Simulation summary

* non-crystalline InGaZnO4, O atom (bonded to 3 In and 1 Zn; to 2 In, 1 Ga and 1 Zn without the defect; 2.05 Å from the defect) at an O vacancy (charge +2; the missing O was bonded to 3 In; nearest metals In at 2.1 Å, In at 2.2 Å, In at 2.2 Å, Zn at 3.0 Å and In at 3.2 Å): LAK on r2SCAN geometries (remark: such values missed their lab check; a learned potential made the glass) NQCC C_Q for ¹⁷O 2.46 MHz